Simulation summary

one silver atom incorporated on the aluminum sublattice in the outermost plane of the aluminum-terminated (100) face of NiAl; RPBE on rescaled rev-vdW-DF2 geometries (remark: the same calculation in rev-vdW-DF2 missed its lab check on pure metals; the clean slab may be magnetic); substitution energy (Ag taken from solid Ag, Al returned to solid Al) -0.01 eV